PBEsol on HSE06 geometries gives a Ti-for-Hf substitution complexed with a C-for-O substitution in ordered Hf0.5Zr0.5O2 (space group No. 7) (polar orthorhombic phase, Hf and Zr in alternate (001) planes, charge -1, spin 1/2, on the O site with 2 Hf and 1 Zr at a mean 2.11 Å, about C1 symmetry, nucleus: Zr with 6 O at 2.03 to 2.32 Å and 1 C at 2.27 Å, 2.27 Å from the atom with the most spin) (remark: hardly checked against measurements for such a metal; this charge is never the stable one; the isotropic part lacks core polarization) an axial ⁹¹Zr hyperfine coupling b (A∥ = a + 2b) of -1.92 MHz.

PBEsol on HSE06 geometries gives an Au-for-Zr substitution in monoclinic ZrO2 (space group No. 14) (charge -2, spin 1/2, about C1 symmetry, nucleus: Zr with 7 O at 2.07 to 2.30 Å, 3.05 Å from the atom with the most spin) (remark: hardly checked against measurements for such a metal; the isotropic part lacks core polarization) an axial ⁹¹Zr hyperfine coupling b (A∥ = a + 2b) of -0.26 MHz.